Simulation summary

Task: estimate the DFT (PBEsol) result for MgCd<sub>3</sub>STe<sub>3</sub> (space group No. 38).
Answer: bulk elastic modulus 43 GPa